- gas-phase ion-pair formation e⁻ + GeCl2(thf) → GeCl(thf)⁺ + Cl⁻ + e⁻, thf: tetrahydrofuran: ωB97M-V//ωB97X-D3(BJ) (remark: not checked against measurements) thermodynamic energy threshold E_thr at 0 K 6.45 eV
- the gas-phase dissociative ionization e⁻ + La(tBu)Cl2 → La(tBu)Cl⁺ (rearranged) + Cl + 2 e⁻: r2SCAN-D4//ωB97X-D3(BJ) (remark: not checked against measurements) thermodynamic energy threshold E_thr at 0 K 10.42 eV